compound & space group & case & theory & remark & isotropic part of the ³⁵Cl hyperfine interaction [MHz] & anisotropic ³⁵Cl hyperfine parameter b (A∥ = a + 2b) [MHz] \\
\hline
α-aluminium oxide & - & Al-site Ge adjacent to O-site Cl, charge -1, spin 1/2, about C1 symmetry, nucleus: Cl with 3 Al at 2.12 to 2.22 Å and 1 Ge at 2.65 Å, part of the defect, 2.65 Å from the atom with the most spin & DD-PBE0 on HSE06 geometries & the isotropic part lacks core polarization & 37.9 & 4.37 \\
monoclinic ZrO2 & P21/c & Cl on O's site next to interstitial H, charge -1, spin 1/2, on the O site with 3 Zr at a mean 2.09 Å, about C1 symmetry, nucleus: Cl with 1 H at 2.42 Å, 4 Zr at 2.44 to 2.85 Å and 3 O at 2.55 to 2.77 Å, part of the defect, 2.47 Å from the atom with the most spin & HSE06 & the isotropic part lacks core polarization; in a test radical the isotropic part was over 25% off the all-electron value & -4.21 & -0.66 \\